First-principles data

| crystal | space group | case | theory | remark | DFT-r2SCAN energy of side-by-side CH4 dissociation products [eV] |
|---|---|---|---|---|---|
| PrAgAl2 | R-3m, no. 166 | (0001) face | DFT (r2SCAN) | on (0001), nearest to Ag and Pr | 0.44 |